According to r2SCAN+SOC, CdInGa4 (space group I-4m2) has a density of states within about 0.4 eV of the Fermi energy of 0.355 states/eV per atom.
At the r2SCAN meta-GGA level, orthorhombic NbMo$_2$Al$_9$ (space group Fmmm) shows a density of states within about 0.4 eV of the Fermi energy of 0.388 states/eV per atom.
According to HSE12s, monoclinic Ca$_2$YN$_2$ (space group C2/m) has a density of states within about 0.4 eV of the Fermi energy of 0.130 states/eV per atom.
At the LAK level, trigonal GaAl$_5$N$_3$As$_3$ (space group P3m1) (at the lattice parameters of GaAl$_5$N$_3$P$_3$) shows a density of states within about 0.4 eV of the Fermi energy of 0.057 states/eV per atom.
According to HISS, SbRuO₃ (space group R3c) (at the lattice parameters of SbCrO₃) has a density of states within about 0.4 eV of the Fermi energy of 0.263 states/eV per atom.
According to WC, PdIr7Si4 (space group I-42m) has a density of states within about 0.4 eV of the Fermi energy of 0.689 states/eV per atom.
According to AM05, monoclinic Ga$_2$InNAs$_2$ (space group Cm) has a density of states within about 0.4 eV of the Fermi energy of 0.081 states/eV per atom.
According to DFT (PBEsol), monoclinic NiPt$_2$Au$_9$ (space group C2/m) (+1.5% equibiaxial strain in (001)) has a density of states within about 0.4 eV of the Fermi energy of 0.551 states/eV per atom, a strain energy of 4.537 meV/atom and an average in-plane stress (tensile positive) of 2.876 GPa.